DFT results

SbSc4Te4 in C2/m was studied in DFT (r2SCAN), where its net magnetization equals 0.00 μB per atom.
BFeLa in I4/mmm was studied in revTPSS (remark: the magnetic order is undecided), where its net magnetization equals 0.00 μB per atom.
AlGeMnO5 in Pnnm was studied in r²SCAN+U, where its net magnetization equals 0.00 μB per atom.
Within DFT (LDA), Ni5Rh4 in I4/mmm (remark: the magnetic order is undecided) is found to have a net magnetization of 0.33 μB per atom.
GeIn2S in I-42d was studied in hybrid DFT (HSE06), where its net magnetization equals 0.00 μB per atom.
Within DFT (r2SCAN), Na4IrO4 in I4/m is found to have a net magnetization of 0.00 μB per atom.
Sm5Zn in C2/m was studied in DFT (r2SCAN) (remark: 4f moments left out), where its net magnetization equals 0.00 μB per atom.
In2MgY3 in Cmmm was studied in DFT (r2SCAN), where its net magnetization equals 0.00 μB per atom.
B19 WIr in Pmma was studied in DFT (PBEsol), where its net magnetization equals 0.00 μB per atom.
Within r²SCAN+rVV10, GeTe4Zn2 in I-4 is found to have a net magnetization of 0.00 μB per atom.
Ag3MgY4 in Pmmm was studied in DFT (r2SCAN), where its net magnetization equals 0.00 μB per atom.
Within DFT (r2SCAN), CZnZr2 in Cmcm is found to have a net magnetization of 0.00 μB per atom.
Within DFT (r2SCAN), Ni3Pd4 in R-3m is found to have a net magnetization of 0.00 μB per atom.
Within r²SCAN+rVV10, NaBiGeTe3 in P3m1 is found to have a net magnetization of 0.00 μB per atom.
Within DFT (r2SCAN), AlGaO6Zn3 in R3m is found to have a net magnetization of 0.00 μB per atom.
Y2V2O7 in P-1 was studied in r²SCAN+U, where its net magnetization equals 0.18 μB per atom.
Within DFT (r2SCAN), CrTe4TiV in Cm is found to have a net magnetization of 1.00 μB per atom.
Al2CNOSc in R-3m was studied in hybrid DFT (HSE06), where its net magnetization equals 0.00 μB per atom.
Within r²SCANh, CdLi2O4Ti in I-42m is found to have a net magnetization of 0.00 μB per atom.
MnB4 in Pnnm was studied in DFT (r2SCAN), where its net magnetization equals 0.00 μB per atom.
BaSrGdBiO6 in P-1 was studied in DFT (r2SCAN) (remark: the magnetic order is undecided), where its net magnetization equals 0.00 μB per atom.
Within DFT (r2SCAN), HfTe4 in P4/mcc is found to have a net magnetization of 0.00 μB per atom.
antifluorite Be2C was studied in r²SCAN+rVV10, where its net magnetization equals 0.00 μB per atom.
Within DFT (r2SCAN), Ag4Sc in I4/m is found to have a net magnetization of 0.00 μB per atom.
GeSc4Te4 in P-3m1 was studied in r²SCAN+D4, where its net magnetization equals 0.00 μB per atom.
Within DFT (r2SCAN), AgGaS3Zn in Cc is found to have a net magnetization of 0.00 μB per atom.
Within r²SCAN+rVV10, Bi3InSe6 in P21/m is found to have a net magnetization of 0.00 μB per atom.
Within DFT (r2SCAN), FeB-type HfB in Pnma is found to have a net magnetization of 0.00 μB per atom.
As2Se2Te in C2/m was studied in DFT (r2SCAN), where its net magnetization equals 0.00 μB per atom.
Within DFT (r2SCAN), Cd2Se3Zn in Cmc21 is found to have a net magnetization of 0.00 μB per atom.
C15 ZrFe2 in Fd-3m was studied in DFT (r2SCAN), where its net magnetization equals 1.19 μB per atom. Experiment gives it a saturation moment per atom of 1.04 μB (cubic Laves, polycrystal, 4.2 K, saturation magnetization).
MgMoF6 in R-3 was studied in r²SCAN+U (remark: the magnetic order is undecided), where its net magnetization equals 0.25 μB per atom.